Simulation summary

PdO2F2 (space group P-1, triclinic), +0.8% biaxial strain parallel to (100) by rev-vdW-DF2 → theoretical direct band gap 0.965 eV